Calculated properties

| Compound | Space group | Case | Method | Result |
|---|---|---|---|---|
| Sn2As2Se5 | P-3m1 | Al replacing Sn (Al_Sn), 1 out of 8 | r2SCAN+rVV10 | cell parameter a 3.977 Å; cell length c 16.05 Å; ⟨d_NN⟩ (dopant site, 6-fold coordination) 2.633 Å; volumetric strain based on volume per atom -0.569 % |
| AlTaC2 | P3m1 | Si replacing Al (Si_Al), 1 out of 9 | r2SCAN | cell parameter a 3.516 Å; cell length c 4.656 Å; ⟨d_NN⟩ (dopant site, 5-fold coordination) 2.098 Å; volumetric strain based on volume per atom 0.678 % |